Calculated properties

With r2SCAN+rVV10, we obtain for BiHo3K4Te8 (R-3m) a shortest Ho–Te bond length of 3.08 Å, a shortest Bi–Te bond length of 3.13 Å and a shortest K–Te bond length of 3.45 Å.
Calculations on Y10In3Bi3 (P-62m) with r2SCAN meta-GGA yield a magnetic polarization J of 0.031 T and a spin polarisation at the Fermi level of -9 %.